DFT results

At the HISS level, Sn4Co (P4/nbm) shows a volume of 21.7 Å³ per atom.